BeCo2Fe (space group Fm-3m) by GGA-PBEsol → total magnetic moment per atom 1.08 μB per atom
Na3K2Te3 (space group I4/m) by r2SCAN+rVV10 → V/N 31.6 Å³/atom
LiCoFeO3 (space group C2/m), start: HSE06 by spin-polarised G0W0 from HSE06 → E(lowest unoccupied d) − E_CBM (G₀W₀/HSE06) 0.00 eV
Mn3Br7 (space group P-1) by r2SCAN+U+rVV10 → V/N 27.3 Å³/atom
PCl4Br (space group P1) by HSE06+D3 → calculated bandgap energy 3.73 eV
Zn3H2Cl4 (space group Fdd2) by r²SCAN → calculated bandgap energy 5.09 eV
TiTlCsO3 (space group P21) by HSEsol → total magnetic moment per atom 0.00 μB per atom
AgSe3S6 (space group C2) by GGA-PBE → heat of formation 0.03 eV/atom
FeI2 (space group C2/m), double counting: following, kelvin: 600 by PBEsol+DMFT at 600 K → magnetic-ion share of the DOS at whichever edge of that gap has the smaller share 77 %
CrAsO4 (space group I41md), start: r²SCAN by spin-polarised G0W0 from r2SCAN (with PBE+U's spin-orbit coupling added) → spin–orbit-corrected G₀W₀(r²SCAN) bandgap 1.47 eV, exchange splitting of the conduction band edge from G0W0 on top of r2SCAN including spin-orbit coupling 0.00 eV, energy of the lowest unoccupied d level above the conduction band minimum (G0W0 on r2SCAN, with SOC) 1.45 eV
ordered Mn2Br2.5Cl2.5 (space group Cm) by r2SCAN+rVV10 → heat of formation -1.27 eV/atom
CuAu3S2 (space group R-3m) by DD-r2SCANH with spin-orbit coupling → calculated bandgap energy 2.61 eV
BeOsSi (space group I4mm) by r²SCAN → total magnetic moment per atom 0.00 μB per atom
NiOsSb4 (space group P2/m) by r²SCAN → V/N 21.6 Å³/atom
TiCr2O4 (space group Fd-3m), element: Ti by PBEsol+U+V → average Hubbard interaction ⟨U⟩ by the linear-response (LR) method 5.93 eV, linear-response inter-site V averaged over the ligands 1.31 eV, d character of the VBM (PBEsol+U+V) 82 %
TiSbTe2 (space group R-3m) by r2SCAN+rVV10 → calculated density 6.12 g/cm3, energy of cohesion 3.77 eV/atom, total DOS at the Fermi energy 0.418 per eV per atom
Pd2MnF6 (space group R3) by r2SCAN+U → largest atomic magnetic moment 4.21 μB, magnetisation μ_0M 0.44 T, FM stabilisation energy against the most favourable competing order 15 meV per magnetic atom
TiCs2Te3 (space group Cmcm) by HSE → calculated direct band gap 1.17 eV
K2Ni2Te2F (space group I4/mmm) by r2SCAN+rVV10 (remark: the magnetic order is undecided) → largest atomic magnetic moment 1.22 μB, magnetisation μ_0M 0.00 T, absolute spin polarisation at the Fermi level 0.0 %, FM stabilisation energy against the most favourable competing order -1 meV per magnetic atom
BiAgSe2 (space group P21/m) by r2SCAN+rVV10 → calculated density 7.40 g/cm3, decomposition energy (negative if stable) 51 meV per atom, energy of cohesion 3.06 eV/atom [experiment: BiAgSe2 (room-temperature phase, hexagonal, P-3m1): density = 7.94 g/cm³ (298 K, X-ray)]
MnCa2SbO6 (space group P-1) by r²SCAN → total magnetic moment per atom 0.00 μB per atom
Fe2BeO4 (space group Pnma) by r2SCAN+U → calculated density 4.64 g/cm3
ordered TlBr0.5Cl0.5 (space group P21/m) by r2SCAN+rVV10 → heat of formation -1.04 eV/atom
Sn2Mg3LiNa (space group C2/m) by r²SCAN → calculated density 3.42 g/cm3, decomposition energy (negative if stable) 9 meV per atom, energy of cohesion 2.34 eV/atom